With PBE+D3(BJ), we obtain for WZrSSe3 (space group P3m1) (remark: doubtful) a DOS near E_F (about ±0.2 eV) of 0.185 states/eV per atom.

With HSE06@PBE, we obtain for a sheet of Hf3Se5Te (-0.8% uniaxial strain along a shortest lattice vector) a calculated smallest direct gap of 2.124 eV.

With PBE+D3(BJ), we obtain for Si3Ge3N8 (space group R3) (+3% uniaxial strain along [0001]) (remark: doubtful) a directionally averaged hole effective mass (harmonic mean) of 1.326 m₀.

Calculations on Mo (space group P63/mmc, #194) with MACE-MPA-0 (machine-learned potential) yield a structural energy difference ΔE relative to the fcc phase of 10.49 meV per atom.

Calculations on LiCrPBr (space group P3m1, #156) with GGA-PBEsol yield a unit-cell parameter a of 3.519 angstrom, a length of lattice vector c of 6.475 angstrom, a D_calc of 4.059 g cm⁻³, a mean nearest-neighbor separation of 2.506 angstrom, a shortest bond length from Li to its first coordination sphere of 2.596 angstrom and a distance from lithium to the furthest atom in its first coordination sphere of 2.803 angstrom.

Calculations on CuFeOSe (space group P3m1, #156) with HSE03 (remark: not the ground state) yield a calculated electronic band gap of 0.00 eV.

Calculations on TaNb2C3 (space group Immm, #71) (applied [010]–[100] shear of +4.5%) with PET-OMat-S (machine-learned potential) yield an energy relative to the unstrained structure of 9.572 meV per atom and a shear stress component of 6.147 GPa.

Calculations on CuTiO2 (space group R3m, #160) with GGA-PBEsol yield a calculated electronic band gap of 0.00 eV.

With optB88-vdW, we obtain for NbSbI (space group P-6m2, #187) a calculated electronic band gap of 0.00 eV.

Calculations on NiSi (space group P63/mmc, #194) with GFN1-xTB (tight binding) yield a total-energy difference E − E_Pnma of 34.94 meV per atom.

Calculations on Fe5Co4Pd (space group P4/m) with r²SCAN yield a DOS near E_F (about ±0.2 eV) of 0.683 states/eV per atom, a spin polarization around the Fermi energy of -64.40 % and a largest local magnetic moment (spin contribution) of 3.037 μB.

With PET-OMAD-S (machine-learned potential), we obtain for SnMoO5 (space group Pm, #6) a mean atomic volume of 13.5 A^3/atom.

With LDA, we obtain for ottemannite Sn2S3 (+1% (010) biaxial strain) a calculated smallest direct gap of 0.586 eV.

Calculations on Ga3AlN4 (space group Pm) (-3% biaxial strain in the (001) plane, other dimensions held) with GGA-PBE yield a directionally averaged hole effective mass (harmonic mean) of 0.582 m₀, an energy relative to the unstrained structure of 29.95 meV per atom and a mean in-plane stress σ_∥ (positive = tensile) of -14.65 GPa.

Calculations on ordered Cd2Ge0.5Si0.5O4 (space group P3m1, #156) with PBEsol+D3(BJ) yield a ΔE_f of -1.59 eV per atom.

Calculations on cubic CsPbBr3 (space group Pm-3m) (+3% uniaxial strain along [110]) with PBE+D3(BJ) yield an energy relative to the unstrained structure of 1.906 meV per atom and a uniaxial stress (tension positive) of 0.493 GPa.